Computed values

Gd1 In1 Pd1(10-10) in P-62m, 19.7-Å-thick slab
functional: DFT-r2SCAN
γ_surf: 1.33 J m⁻²

cubic PdSe2, Zn atom occupying a Pd lattice site (Zn_Pd), 1/8 substitution
functional: r2SCAN+SOC
remark: doubtful: it includes the strain energy of another functional's geometry
substitution energy E_sub: -0.16 eV

Li2IrCl6 in R-3
functional: optB86b-vdW
net magnetization: 0.11 μ_B/atom

In2AsSb in Pmc21, (110) surface, 15.4 Å film
functional: TM
remark: doubtful: it includes the strain energy of another functional's geometry
γ_surf: 0.44 J m⁻²

IrCoPt in I4mm, Ni substituting for Ir, 1 in 18
functional: SOGGA
remark: doubtful
M_tot per cell: 0.453 Bohr magnetons

C1 Hf4 N1(110) in I41md, 8.0-Å-thick slab
functional: DFT-HSE06
calculated E_gap: 0.00 eV

Ta2Se in P4/nmm, Ge substituting for Ta (13-fold site), 12.5% Ge
functional: HSE06+D3(BJ)
density of states within about 0.4 eV of the Fermi energy: 0.375 states/eV per atom

Mo1 Pt2 Si3 in Pmc21, Mn atom occupying a Pt lattice site (Mn_Pt) (5-fold site), doped with 12.5% manganese
functional: DFT-PBEsol
density of states within about 0.4 eV of the Fermi energy: 0.284 states/eV per atom
spin polarisation near the Fermi level: -22.88 %
M_tot per cell: 2.195 Bohr magnetons
largest local magnetic moment (spin contribution): 2.065 Bohr magnetons

Al6 Cu1 Ru3(010) in Amm2, 8.7-Å-thick slab
functional: TM
workfunction: 4.68 eV

Pd1 Si1 Zr1 in Pnma, Sc atom occupying a Zr lattice site (Sc_Zr), 1/8 substitution
functional: WC
remark: doubtful: it includes the strain energy of another functional's geometry
substitution energy E_sub: 0.14 eV

La2Pd3AgP4 in P-4m2
functional: PET-MAD-S 1.6 (machine-learned potential)
ΔHf: -0.98 eV per atom

Zr3AlC2 MAX phase, Mo atom occupying an Al lattice site (Mo_Al), 1/6 substitution
functional: DFT-r2SCAN
substitution energy E_sub: 2.20 eV

orthorhombic BaSi2 in Pnma, Tl substituting for Si (site 3 of 3), 1 in 16
functional: DFT-r2SCAN
M_tot per cell: 1 Bohr magnetons
largest local magnetic moment (spin contribution): 0.121 Bohr magnetons

Co2 F6 Pb1 in P-31m, neutral O interstitial (O_i), cell size N_atoms = 27
functional: BLYP
M_tot per cell: 20 Bohr magnetons
largest local magnetic moment (spin contribution): 2.864 Bohr magnetons

Pd6 Sc1 Ti1 in P4/mmm, neutral Pd antisite on the Ti site (Pd_Ti), cell size N_atoms = 32
functional: r2SCAN+rVV10
remark: doubtful
density of states within about 0.4 eV of the Fermi energy: 0.724 states/eV per atom

Mo1 Nb3 Ru2 in Cmmm
functional: DFT-PBEsol
θD from the mean sound velocity: 400.5 K